## V_O near the GeO2/Ge(001) interface, 2-coordinated site (all Ge) in amorphous GeO2, 1.9 Å away from interface 1
HISS results
remark: one site in one model; shallow levels aren't counted
defect charge stable across the Ge bandgap: 0.00 e